The reaction O-SiH2(NEt2)* + N2O → O-SiH(NEt2)(OH)* + N2 (oxidant's insertion; following O-H* + SiH2(NEt2)2 → O-SiH2(NEt2)* + HNEt2; the grafted Si is bonded to one O of the surface) on α-cristobalite SiO2(101) with 4.9 single silanols per nm² (1.63 nm² cell) was studied in transition-state theory on r2SCAN+rVV10 (remark: not checked against measurements), where its log10 of the rate of crossing the barrier in s⁻¹ (from the gas at 1 Torr, per free site, 100 °C) equals -20.7, its log10 of the rate of crossing the barrier in s⁻¹ (from the gas at 1 Torr, per free site, 200 °C) equals -15.7, its log10 of the rate of crossing the barrier in s⁻¹ (from the gas at 1 Torr, per free site, 300 °C) equals -12.4, its log10 of the rate of crossing the barrier in s⁻¹ (from the gas at 1 Torr, per free site, 400 °C) equals -10.1, its log10 of the rate constant of crossing the barrier in s⁻¹ (from the adsorbed state, 100 °C) equals -14.2 and its log10 of the rate constant of crossing the barrier in s⁻¹ (from the adsorbed state, 200 °C) equals -8.6.